DFT results

According to HSE06 ΔSCF on r²SCAN+rVV10 geometries, a C atom (bonded to 3 H and C; one of 3 alike) of intact adsorbed tBuOH on amorphous HfO2 with 6.7 OH per nm² (coverage 0.84 per nm²) (remark: not checked against measurements; one small patch, and a learned potential made the glass) has a core-level C 1s binding-energy shift (relative to C bonded to 3 H and C in gaseous tBuOH) of -0.69 eV. At the HSE06 ΔSCF on r²SCAN+rVV10 geometries level, a C atom (in C4H10AlO; bonded to 3 H and Al) of the adsorbed product of the step AlMe2(OiPr) → AlMe(OiPr)* + Me* on bare wurtzite ZnO(10-10) (coverage 0.75 per nm²) (remark: not checked against measurements; the product may have lower forms) shows a C 1s CLS (reference: C bonded to 3 H and Al in AlMe2(OiPr) gas) of -0.91 eV.